Computed values

Formula	Symmetry	Theory	Result
tetragonal La2Ir4CuSi3	P-4m2	DFT (r2SCAN)	Cu 3d orbital occupancy per atom 9.7; Cu 3d-band center vs. E_F (occupied states) -3.06 eV; Si 3p orbital occupancy per atom 2.8; Si 3p-band center vs. E_F (occupied states) -4.20 eV
orthorhombic YMn4Si2	Cmmm	DFT (r2SCAN)	Y 4d orbital occupancy per atom 2.3; Y 4d-band center vs. E_F (occupied states) -2.82 eV; Mn 3d orbital occupancy per atom 5.7; Mn 3d-band center vs. E_F (occupied states) -2.90 eV; Si 3p orbital occupancy per atom 3.3; Si 3p-band center vs. E_F (occupied states) -3.53 eV
monoclinic BiAuF8	P21/m	r2SCAN+rVV10	Bi 6s orbital occupancy per atom 1.8; bismuth 6s band centre (filled states only, valence band top at zero) -6.89 eV; Bi 6p orbital occupancy per atom 0.9; bismuth 6p band centre (filled states only, valence band top at zero) -3.57 eV; Au 5d orbital occupancy per atom 7.9; gold 5d band centre (filled states only, valence band top at zero) -5.58 eV
cubic Nd3Ni6Ga2	Im-3m	DFT (r2SCAN)	Ga 4p orbital occupancy per atom 2.4; Ga 4p-band center vs. E_F (occupied states) -3.04 eV
tetragonal VCuSb	I4/mmm	DFT (r2SCAN)	V 3d orbital occupancy per atom 4.0; V 3d-band center vs. E_F (occupied states) -1.88 eV; Cu 3d orbital occupancy per atom 9.7; Cu 3d-band center vs. E_F (occupied states) -3.40 eV; Sb 5s orbital occupancy per atom 1.7; Sb 5s-band center vs. E_F (occupied states) -9.76 eV
monoclinic Cs2Cu2CrTe4	C2/m	r2SCAN+rVV10	Cs 5p orbital occupancy per atom 6.0; Cs 5p-band center vs. E_F (occupied states) -9.20 eV; Cu 3d orbital occupancy per atom 9.8; Cu 3d-band center vs. E_F (occupied states) -2.41 eV; Cr 3d orbital occupancy per atom 4.8; Cr 3d-band center vs. E_F (occupied states) -2.05 eV
monoclinic NaEuAs2O7	C2	DFT (r2SCAN)	Eu 5d orbital occupancy per atom 1.1; europium 5d band centre (filled states only, valence band top at zero) -3.14 eV; Eu 4f orbital occupancy per atom 6.2; europium 4f band centre (filled states only, valence band top at zero) -0.84 eV; As 4s orbital occupancy per atom 0.5; arsenic 4s band centre (filled states only, valence band top at zero) -8.65 eV
ZnNiPdF6	P-31c	r2SCAN+U	Zn 3d orbital occupancy per atom 10; zinc 3d band centre (filled states only, valence band top at zero) -4.01 eV; Ni 3d orbital occupancy per atom 8.1; nickel 3d band centre (filled states only, valence band top at zero) -2.39 eV; Pd 4d orbital occupancy per atom 8.3; palladium 4d band centre (filled states only, valence band top at zero) -1.48 eV
CaRh4Ga2Si	R-3m	DFT (r2SCAN)	Si 3p orbital occupancy per atom 2.5; Si 3p-band center vs. E_F (occupied states) -4.89 eV
Ca2YPd2	P4/mbm	DFT (r2SCAN)	Y 4d orbital occupancy per atom 2.1; Y 4d-band center vs. E_F (occupied states) -1.65 eV; Pd 4d orbital occupancy per atom 9.5; Pd 4d-band center vs. E_F (occupied states) -3.06 eV
monoclinic AgMnF4·4H2O	P21/m	r2SCAN+U+rVV10	H 1s orbital occupancy per atom 0.3; hydrogen 1s band centre (filled states only, valence band top at zero) -8.90 eV; F 2p orbital occupancy per atom 5.7; fluorine 2p band centre (filled states only, valence band top at zero) -4.76 eV
trigonal NiPt7Cu4	P-3m1	DFT (r2SCAN)	Ni 3d orbital occupancy per atom 8.7; Ni 3d-band center vs. E_F (occupied states) -2.41 eV; Pt 5d orbital occupancy per atom 9.0; Pt 5d-band center vs. E_F (occupied states) -3.44 eV; Cu 3d orbital occupancy per atom 9.8; Cu 3d-band center vs. E_F (occupied states) -2.33 eV
orthorhombic CsPdAlF6	Pnma	DFT (r2SCAN)	Cs 5p orbital occupancy per atom 5.9; cesium 5p band centre (filled states only, valence band top at zero) -6.61 eV; Pd 4d orbital occupancy per atom 8.3; palladium 4d band centre (filled states only, valence band top at zero) -1.77 eV; Al 3p orbital occupancy per atom 0.5; aluminum 3p band centre (filled states only, valence band top at zero) -5.89 eV
orthorhombic Ca2Ag5Ga3	Cmc21	DFT (r2SCAN)	Ag 4d orbital occupancy per atom 9.8; Ag 4d-band center vs. E_F (occupied states) -5.13 eV; Ga 4s orbital occupancy per atom 1.5; Ga 4s-band center vs. E_F (occupied states) -6.26 eV; Ga 4p orbital occupancy per atom 2.8; Ga 4p-band center vs. E_F (occupied states) -2.45 eV
monoclinic Ba2LaNpO6	P21/c	r2SCAN+U	Np 6d orbital occupancy per atom 1.6; neptunium 6d band centre (filled states only, valence band top at zero) -3.77 eV; Np 5f orbital occupancy per atom 3.6; neptunium 5f band centre (filled states only, valence band top at zero) -1.67 eV; O 2p orbital occupancy per atom 4.8; oxygen 2p band centre (filled states only, valence band top at zero) -2.82 eV
cubic TiFeNiSn	F-43m	DFT (r2SCAN)	Ti 3d orbital occupancy per atom 3.0; Ti 3d-band center vs. E_F (occupied states) -2.15 eV; Fe 3d orbital occupancy per atom 7.0; Fe 3d-band center vs. E_F (occupied states) -2.01 eV; Ni 3d orbital occupancy per atom 8.9; Ni 3d-band center vs. E_F (occupied states) -2.32 eV
trigonal IrCdTlH6	P312	DFT (r2SCAN)	Tl 6p orbital occupancy per atom 0.9; thallium 6p band centre (filled states only, valence band top at zero) -3.12 eV; H 1s orbital occupancy per atom 1.2; hydrogen 1s band centre (filled states only, valence band top at zero) -3.39 eV
rhombohedral Pd2Cu2Al3	R-3m	DFT (r2SCAN)	Pd 4d orbital occupancy per atom 9.4; Pd 4d-band center vs. E_F (occupied states) -4.24 eV; Cu 3d orbital occupancy per atom 9.7; Cu 3d-band center vs. E_F (occupied states) -3.40 eV; Al 3p orbital occupancy per atom 2.4; Al 3p-band center vs. E_F (occupied states) -4.24 eV
hexagonal Rb2Si4O9	P63/m	DFT (r2SCAN)	Rb 4p orbital occupancy per atom 6.0; rubidium 4p band centre (filled states only, valence band top at zero) -8.91 eV; Si 3p orbital occupancy per atom 0.9; silicon 3p band centre (filled states only, valence band top at zero) -5.21 eV; O 2p orbital occupancy per atom 5.2; oxygen 2p band centre (filled states only, valence band top at zero) -3.06 eV
monoclinic Na5GeP3	P21/c	DFT (r2SCAN)	Ge 4s orbital occupancy per atom 1.3; germanium 4s band centre (filled states only, valence band top at zero) -9.20 eV; Ge 4p orbital occupancy per atom 2.5; P 3p orbital occupancy per atom 4.4; phosphorus 3p band centre (filled states only, valence band top at zero) -1.46 eV
monoclinic Y3RhSn3	C2/m	DFT (r2SCAN)	Sn 5p orbital occupancy per atom 2.9; Sn 5p-band center vs. E_F (occupied states) -2.57 eV
Ce2PO2	P-3m1	DFT (r2SCAN)	Ce 5d orbital occupancy per atom 1.6; Ce 5d-band center vs. E_F (occupied states) -3.95 eV; Ce 4f orbital occupancy per atom 1.1; Ce 4f-band center vs. E_F (occupied states) -1.14 eV; P 3p orbital occupancy per atom 3.8; P 3p-band center vs. E_F (occupied states) -1.75 eV
tetragonal Sr2CuTe2F2	P-4m2	DFT (r2SCAN)	Cu 3d orbital occupancy per atom 9.7; Cu 3d-band center vs. E_F (occupied states) -2.34 eV; Te 5s orbital occupancy per atom 1.8; Te 5s-band center vs. E_F (occupied states) -10.60 eV; Te 5p orbital occupancy per atom 5.0; Te 5p-band center vs. E_F (occupied states) -2.01 eV
tetragonal AlCrSnO6	P42nm	r2SCAN+U	Sn 5p orbital occupancy per atom 0.8; Sn 5p-band center vs. E_F (occupied states) -4.65 eV; O 2p orbital occupancy per atom 4.9; O 2p-band center vs. E_F (occupied states) -3.21 eV
In5Ge	Cmmm	DFT (r2SCAN)	In 5s orbital occupancy per atom 1.3; In 5s-band center vs. E_F (occupied states) -4.66 eV; In 5p orbital occupancy per atom 1.7; In 5p-band center vs. E_F (occupied states) -3.69 eV; Ge 4s orbital occupancy per atom 1.6; Ge 4s-band center vs. E_F (occupied states) -7.65 eV
orthorhombic CsPbBr2Cl	Cmcm	r2SCAN+rVV10	Cs 5p orbital occupancy per atom 6.0; cesium 5p band centre (filled states only, valence band top at zero) -6.87 eV; Pb 6s orbital occupancy per atom 2.0; lead 6s band centre (filled states only, valence band top at zero) -6.27 eV; Pb 6p orbital occupancy per atom 1.3; Br 4p orbital occupancy per atom 5.5
Ba3CdNb2O9	P-3m1	DFT (r2SCAN)	Ba 5p orbital occupancy per atom 5.9; barium 5p band centre (filled states only, valence band top at zero) -10.63 eV; Cd 4d orbital occupancy per atom 9.9; cadmium 4d band centre (filled states only, valence band top at zero) -6.09 eV; Nb 4d orbital occupancy per atom 2.6; niobium 4d band centre (filled states only, valence band top at zero) -3.23 eV
triclinic C22H20CoN6O10	P-1	r2SCAN+rVV10	N 2p orbital occupancy per atom 3.5; nitrogen 2p band centre (filled states only, valence band top at zero) -5.71 eV; H 1s orbital occupancy per atom 0.6; hydrogen 1s band centre (filled states only, valence band top at zero) -7.61 eV
monoclinic lutetium hafnate (Lu2Hf2O7)	C2/m	DFT (r2SCAN)	Lu 5d orbital occupancy per atom 1.2; lutetium 5d band centre (filled states only, valence band top at zero) -2.37 eV; Lu 4f orbital occupancy per atom 14; lutetium 4f band centre (filled states only, valence band top at zero) -1.47 eV; Hf 5d orbital occupancy per atom 1.8; hafnium 5d band centre (filled states only, valence band top at zero) -2.59 eV
monoclinic aluminum trichloride (AlCl3)	C2/m	r2SCAN+rVV10	Al 3p orbital occupancy per atom 1.5; Cl 3p orbital occupancy per atom 5.4; chlorine 3p band centre (filled states only, valence band top at zero) -1.79 eV
trigonal NiRhSn2	P-3m1	DFT (r2SCAN)	Sn 5p orbital occupancy per atom 2.5; Sn 5p-band center vs. E_F (occupied states) -3.29 eV
trigonal Cs3PuNb2O8	P-3m1	r2SCAN+U	Cs 5p orbital occupancy per atom 5.9; cesium 5p band centre (filled states only, valence band top at zero) -8.88 eV; Pu 6d orbital occupancy per atom 1.2; plutonium 6d band centre (filled states only, valence band top at zero) -4.77 eV; Pu 5f orbital occupancy per atom 5.2; plutonium 5f band centre (filled states only, valence band top at zero) -0.45 eV